| Crystal | Symmetry | Case | Functional | Remark | Result |
|---|---|---|---|---|---|
| Li$_{2}$Al$_{2}$SeTe$_{3}$ | C2 | - | hybrid DFT (HSE06) | - | formation energy -0.95 eV/atom |
| NbAu$_{2}$Ag | R3m | - | N12 | - | calculated band gap 0.00 eV |
| LiAuH2 | R-3m | - | r²SCAN+D3(BJ)-ATM | - | volume 10.4 Å³/atom |
| Ag$_{2}$SnSiTe$_{4}$ | Fmm2 | neutral missing Te atom ($\mathrm{v_{Te}}$) (site 1 of 2), 32-atom cell, from the pure elements | DFT (r2SCAN) | - | formation energy 1.19 eV |
| FeRhSe2 | P-4m2 | - | r²SCAN+D3(BJ) | - | formation energy -0.15 eV/atom |
| Sr$_{2}$SnO$_{4}$ | Cmce | - | hybrid DFT (HSE06) | - | lattice constant a 5.715 Å; lattice constant b 12.47 Å; lattice constant c 5.816 Å |
| Nb2CuCS2 | P3m1 | Sn substituting for Nb (3-fold site), 1 in 8 | DFT (r2SCAN) | - | density of states within about 0.4 eV of the Fermi level 0.238 states/eV per atom |
| TaSe2 | Cm | - | r²SCAN+SOC | - | density of states within about 0.4 eV of the Fermi level 0.599 states/eV per atom |
| Pd$_{2}$AuSi$_{4}$ | R$\bar{3}$m | neutral antisite Si on the Au sublattice ($\mathrm{Si_{Au}}$), 28-atom cell, from the pure elements | DFT (r2SCAN) | - | formation energy 0.77 eV |
| ZrFeGa$_{5}$ | P4/mmm | neutral missing Ga atom ($\mathrm{v_{Ga}}$) (12-fold site), 28-atom cell | DFT-PBEsol | - | density of states within about 0.4 eV of the Fermi level 0.431 states/eV per atom |
| MnAsS$_{4}$ | - | neutral antisite S on the As sublattice ($\mathrm{S_{As}}$) in a sheet, 36-atom cell, from the pure elements | hybrid DFT (HSE06) | doubtful: it includes the strain energy of another functional's geometry | formation energy 1.84 eV |
| YMg$_{7}$C$_{8}$N$_{16}$ | C2/m | close pair | hybrid DFT (HSE06) | doubtful: it includes the strain energy of another functional's geometry | interaction energy of the pair (negative for attraction) -0.984 eV |
| Ba$_{3}$SrIr$_{4}$ | Pm | - | DFT-PBEsol | - | calculated band gap 0.00 eV |
| Ir$_{2}$ZnGa | Cmmm | - | r²SCAN+SOC | - | density of states within about 0.4 eV of the Fermi level 0.282 states/eV per atom |
| Zr$_{3}$TiTe$_{8}$ | R$\bar{3}$m | sheet, 3 layers | r²SCAN+D3(BJ) | - | cleavage energy 0.35 J/m2 |
| TaPd$_{3}$ (100) surface | Pmmn | 6.8 Å film | rMS-RPBEl | doubtful: it includes the strain energy of another functional's geometry | surface energy 1.83 J/m2 |